DFT results

gaseous Fe(CO)3(CNMe), name: tricarbonyl(methyl isocyanide)iron by B2GP-PLYP-D3(BJ)//ωB97X-D3(BJ) (remark: a ground state's spin is unsure; spin-contaminated) -> singlet energy relative to the triplet (without ZPE) -1.66 eV
prereaction complex for gas-phase formation of Mo(OOH)Cl<sub>4</sub> and HCl from MoCl<sub>5</sub> and H<sub>2</sub>O<sub>2</sub> by protonolysis, spin doublet by ωB97X-D3(BJ) -> r_Mo–Cl (bond cleaved in the reaction) 2.32 Å, Mo–Cl Mayer BO (bond cleaved in the reaction) 1.01, r_H–O (bond cleaved in the reaction) 0.98 Å, H–O Mayer BO (bond cleaved in the reaction) 0.93, Mo–O distance (bond formed in the reaction) 2.36 Å, molybdenum-oxygen bond order from Mayer analysis for the bond that the reaction forms 0.36
fluorinated rutile TiO2(110), with 5.2 terminal F and 5.2 bridging F per nm², band of the Ti-F stretch of F bonded to Ti (mixed with the motion of the slab's own bonds; one mode per cell), 1.1 nm² surface cell by r2SCAN+rVV10 (remark: not checked against measurements; one of several forms of this termination) -> per-cell infrared absorption intensity for light polarized normal to the surface 390 km/mol
(010) surface of fluorinated β-Ga<sub>2</sub>O<sub>3</sub>, 11.6 F atoms/nm², ligand transfer F* + AlCl3 → Cl* + AlFCl2, which hands Cl to a top Ga atom (originally bonded to 3 F and 2 O), 1.37 nm² supercell by rev-vdW-DF2//r2SCAN+rVV10 (remark: not checked against measurements; the surface is metastable, as it has a lower form) -> adsorption energy E<sub>ads</sub> prior to reaction, with negative values for exothermic adsorption -2.15 eV, reaction energy from the separated reactants to the separated products -0.63 eV, energy of reaction from the isolated reactants to the adsorbed products, without desorption -2.16 eV, E<sub>des</sub>(product) 1.53 eV